Calculated properties

## Ti₅Si₃ (#193), H diffusing interstitially, at the highest-energy transition state for diffusion along [001], H coordinated by 3 Ti
r2SCAN meta-GGA results
shortest hydrogen-titanium distance: 1.84 Å
H offset from the nearest ideal Ti position: 1.86 Å
H hop length: 2.56 Å